DFT results

When an In atom (bonded to 5 O; to 4 O without the defect; 2.98 Å from the defect) at interstitial H (charge -1; as a hydroxyl; nearest metals Ga at 2.6 Å, Ga at 2.7 Å, Zn at 2.8 Å, In at 2.9 Å and In at 3.0 Å) in amorphous InGaZnO4 of low density (5.53 g/cm³) is calculated with LAK on r2SCAN geometries (remark: such values missed their lab check, which had only other elements; a learned potential made the glass; metals trap two of the electrons, and in HSE06 such forms are almost never as stable as charge +1; includes a lasting rearrangement of the glass), the ¹¹⁵In nuclear quadrupole coupling constant (C_Q) is -170 MHz.